Calculated properties

When the gas-phase dissociation Mo(CNMe)⁻ → Mo + CNMe⁻ (as loosely held pieces) (CNMe: methyl isocyanide) is calculated with ωB97M-V//ωB97X-D3(BJ) (remark: not checked against measurements; spin-contaminated), the dissociation energy at 0 K is 1.54 eV.
When GaCl2⁺ → Cl⁺ + GaCl in the gas phase is calculated with ωB97M-V//ωB97X-D3(BJ) (remark: not checked against measurements), the dissociation energy at 0 K is 6.83 eV.
When the gas-phase dissociation HfCl3(OSiMe3)⁻ → HfCl3⁻ + OSiMe3 is calculated with ωB97M-V//ωB97X-D3(BJ) (remark: not checked against measurements), the dissociation energy at 0 K is 5.57 eV.
When gas-phase fragmentation of the GeBr2I2⁻ anion to GeBr2I⁻ and atomic iodine is calculated with ωB97M-V//ωB97X-D3(BJ) (remark: not checked against measurements), the dissociation energy at 0 K is 0.95 eV.
When the gas-phase dissociation MoCpH(CO)3⁻ (rearranged) → MoCp(CO)3 + H⁻ is calculated with ωB97M-V//ωB97X-D3(BJ) (remark: not checked against measurements; far from the other functionals), the dissociation energy at 0 K is 2.22 eV.
When the gas-phase dissociation MoCl2I⁻ → MoClI⁻ + Cl is calculated with ωB97M-V//ωB97X-D3(BJ) (remark: not checked against measurements), the dissociation energy at 0 K is 3.98 eV.
When gas-phase fragmentation of the GaCl(OH)2⁻ anion to Ga(OH)2⁻ and atomic chlorine is calculated with ωB97M-V//ωB97X-D3(BJ) (remark: not checked against measurements), the dissociation energy at 0 K is 3.24 eV.
We ran ωB97M-V//ωB97X-D3(BJ) on the gas-phase fragmentation [Li(OH)]⁺ → Li⁺ + OH (remark: not checked against measurements) and found that its dissociation energy at 0 K is 0.99 eV.
We ran ωB97M-V//ωB97X-D3(BJ) on the gas-phase reaction Sn(CF3)⁻ → Sn⁻ + CF3 (remark: not checked against measurements) and found that its dissociation energy at 0 K is 2.89 eV.
When the gas-phase dissociation LaH(OMe)2⁺ (rearranged) → La(OMe)2 + H⁺ is calculated with ωB97M-V//ωB97X-D3(BJ) (remark: not checked against measurements), the dissociation energy at 0 K is 9.36 eV.
We ran ωB97M-V//ωB97X-D3(BJ) on the gas-phase dissociation InMe2(NEt2)⁺ → InMe2⁺ + NEt2 (remark: not checked against measurements) and found that its dissociation energy at 0 K is 1.74 eV.
When the reaction GaHCl⁺(g) → GaCl⁺(g) + H(g) is calculated with ωB97M-V//ωB97X-D3(BJ) (remark: not checked against measurements), the dissociation energy at 0 K is 3.34 eV.
When the gas-phase dissociation ReI3⁺ → ReI2⁺ + I is calculated with ωB97M-V//ωB97X-D3(BJ) (remark: not checked against measurements), the dissociation energy at 0 K is 2.67 eV.
When the gas-phase dissociation ScCl2(NHMe)⁻ → ScCl2⁻ + NHMe is calculated with ωB97M-V//ωB97X-D3(BJ) (remark: not checked against measurements), the dissociation energy at 0 K is 3.57 eV.
We ran ωB97M-V//ωB97X-D3(BJ) on NH2⁺ → H⁺ + NH in the gas phase (remark: not checked against measurements) and found that its dissociation energy at 0 K is 6.30 eV.
When the gas-phase fragmentation of the CrBr anion to Br⁻ and neutral Cr is calculated with ωB97M-V//ωB97X-D3(BJ) (remark: not checked against measurements; a ground state's spin is unsure), the dissociation energy at 0 K is 1.20 eV.
We ran ωB97M-V//ωB97X-D3(BJ) on H2NO⁺ → O⁺ + NH2 in the gas phase (remark: not checked against measurements; unsure, as CCSD(T) disagrees) and found that its dissociation energy at 0 K is 8.52 eV.
When the gas-phase dissociation SnMe3(NCO)⁺ → SnMe2(NCO)⁺ + CH3 is calculated with ωB97M-V//ωB97X-D3(BJ) (remark: not checked against measurements), the dissociation energy at 0 K is 0.73 eV.
We ran ωB97M-V//ωB97X-D3(BJ) on the gas-phase dissociation SeH(SiMe3)⁺ → Se(SiMe3)⁺ + H (remark: not checked against measurements) and found that its dissociation energy at 0 K is 3.18 eV.
We ran ωB97M-V//ωB97X-D3(BJ) on the gas-phase dissociation RhCp(PMe3)⁻ → Rh(PMe3) + Cp⁻ (remark: not checked against measurements) and found that its dissociation energy at 0 K is 1.82 eV.
When the gas-phase dissociation Ru(CO)(PF3)⁺ → Ru(CO)⁺ + PF3 is calculated with ωB97M-V//ωB97X-D3(BJ) (remark: not checked against measurements; unsure, as CCSD(T) disagrees), the dissociation energy at 0 K is 1.75 eV.
We ran ωB97M-V//ωB97X-D3(BJ) on the gas-phase dissociation Ru(dmbd)(CO)⁺ → Ru(CO) + dmbd⁺ (dmbd: 2,3-dimethylbutadiene) (remark: not checked against measurements) and found that its dissociation energy at 0 K is 4.28 eV.
We ran ωB97M-V//ωB97X-D3(BJ) on the gas-phase dissociation ZnCl(O2CH)⁺ (rearranged) → ZnCl + O2CH⁺ (rearranged) (remark: not checked against measurements) and found that its dissociation energy at 0 K is 1.14 eV.
When the gas-phase dissociation ZrCpBr⁻ → ZrBr + Cp⁻ is calculated with ωB97M-V//ωB97X-D3(BJ) (remark: not checked against measurements; a ground state's spin is unsure), the dissociation energy at 0 K is 3.97 eV.